Simulation summary

We ran DFT (r2SCAN) on a Ga atom (bonded to 4 O; 2.87 Å from the defect) at interstitial H (charge -1; as a hydroxyl; nearest metals Zn at 2.5 Å, Zn at 2.5 Å, In at 2.6 Å, Ga at 2.7 Å and Ga at 2.9 Å) in low-density a-InGaZnO4 model with ρ = 5.53 g·cm⁻³ (remark: such values missed their lab check; a learned potential made the glass; metals trap two of the electrons, and in HSE06 such forms are almost never as stable as charge +1) and found that its nuclear quadrupole coupling constant C_Q of ⁷¹Ga is -14.4 MHz and its electric-field-gradient (EFG) asymmetry η is 0.66.

When randomly distributed substitutional Si on Mo sites in tetragonal molybdenum disilicide (I4/mmm) (concentration 10% on the molybdenum sublattice, 3.2 per 100 sites overall) is calculated with DFT (PBEsol), the density is 6.02 g/cm^3 and the ΔV/V0 vs. the defect-free crystal with equal site count (uncertainty ≥ 0.5 percentage points) is 1.0 %.

We ran r²SCAN on r²SCAN+rVV10 geometries on a C atom (bonded to 3 H and C) of gaseous (ethyldimethylamine)trihydridoaluminium (AlH3(NEtMe2)) (molecule in vacuo) and found that its Bader effective charge of carbon in the ground state is 0.01 e and its Bader charge on core-ionised C, counting the hole's positive charge is -1.14 e.

When an Al atom (in C3H9AlNO; bonded to O and N, and to 2 O of the surface) of the adsorbed product of the step O-AlMe(OiPr)* + NH3 → O-Al(NH2)(OiPr)* + CH4 (earlier: AlMe2(OiPr) monomer binds at O-H and loses Me as CH4) on silanol-terminated SiO2 (α-cristobalite, (101) face) with 4.9 single ≡Si–OH sites per nm² (at a coverage of 0.61/nm²) is calculated with r²SCAN ΔSCF on r²SCAN+rVV10 geometries (remark: its lab check passed, but had no case like this; its calibration, in a metal, may not carry over; the product may have lower forms), the Al 2p3/2 XPS peak position on a binding-energy scale zeroed at the adsorbate-free surface's vacuum level and calibrated with one measured line is 79.95 eV.

When surface V_Si on Pd2Si(11-21) (Fe2P prototype, Pd/Si termination) (as-cleaved surface cell kept, top atoms shifted to the lowest minimum found) is calculated with DFT (r2SCAN) (remark: not checked against measurements; may depend on the cell's size; the crystal distorts easily, so it may depend on the cell), the effective formation energy at 300 °C relative to the stoichiometric bulk crystal is 0.88 eV.

We ran transition-state theory on ωB97M-V//r²SCAN+rVV10 on tetrakis(dimethylamido)hafnium adsorbed on a full inhibitor layer of 1,3-dimethylimidazol-2-ylidene (bound by IMe + H* → C5H9N2*; 0.8 per nm²) on amorphous HfO2 with 6.7×10¹⁴ OH/cm² (10 Pa gas pressure, 1.19 nm² cell) (remark: not checked against measurements; crowded by its periodic images; one patch of a glass that a learned potential made; with estimated vibrations) and found that its log10(θ) at adsorption-desorption equilibrium for the intact molecule, 250 °C, reactions ignored is -0.1.

When I_Rh in RhAl(110) (Al/Rh-terminated, site depth 4.3 Å) is calculated with rev-vdW-DF2, the vertical offset of I above the highest atoms of the clean substrate is -4.02 Å, the off-site displacement of I is 0.31 Å, the I–Al nearest-neighbour distance is 2.75 Å, the I–Rh nearest-neighbour distance is 2.77 Å, the net Bader charge of I is -0.72 e and the largest atomic displacement in the host lattice is 0.41 Å.

We ran LAK on r²SCAN geometries on an O atom (bonded to 1 In and 3 Zn; 3.41 Å from the defect) at interstitial H (charge -1; as H on metal; nearest metals Zn at 1.7 Å, In at 1.8 Å, In at 2.7 Å, Zn at 3.3 Å and In at 3.4 Å) in amorphous In-Ga-Zn oxide (In:Ga:Zn = 1:3:6) (remark: such values missed their lab check; a learned potential made the glass; usually not the lowest form at this charge) and found that its nuclear quadrupole coupling constant C_Q of ¹⁷O is -1.84 MHz.

We ran LDA on PBEsol geometries on randomly distributed substitutional C on N sites in tetragonal ditungsten nitride (I4_1/amd) (concentration 9% on the nitrogen sublattice, 3.1 per 100 sites overall) and found that its electronic density of states at the Fermi energy, N(EF) is 0.55 states/(eV atom).

When a Ga vacancy (VGa) in zinc-blende gallium phosphide (F-43m) (charge 0, spin 3/2, about Td symmetry, nucleus: Ga with 4 P at 2.36 to 2.38 Å, 2.36 Å from the atom with the most spin, mean of 12 alike) is calculated with PBEsol on HSE06 geometries (remark: the isotropic part lacks core polarization), the A_iso(⁶⁹Ga) is -4.28 MHz and the axial hyperfine coupling constant b of ⁶⁹Ga (with A∥ = a + 2b) is 1.61 MHz.

We ran r²SCAN+rVV10//rev-vdW-DF2 on the sublimation Zr2(C8H14NO2)2(OiPr)6(s) → Zr2(C8H14NO2)2(OiPr)6(g) (C8H14NO2 has SMILES COCCN=C(C)C=C(C)[O-]) (molecular crystal, space group P-1, 1 formula unit per primitive cell) (remark: the same calculation in rev-vdW-DF2 missed its lab check on differences between like compounds) and found that its electronic energy change on sublimation (no vibrational terms) is 206.4 kJ mol⁻¹ and its sublimation enthalpy at 298 K, estimated as the static lattice energy magnitude minus 2RT is 201.4 kJ mol⁻¹.

We ran RPBE on an isolated Cu adatom at an Zn-alloyed B-type step edge on Cu(111) (Zn in alternate edge sites) (remark: the same calculation in r2SCAN+rVV10 missed its lab check on metal adatoms; the added element's arrangement is assumed) and found that its adsorption energy at the base of the step, with respect to an isolated atom (negative means binding) is -2.811 eV.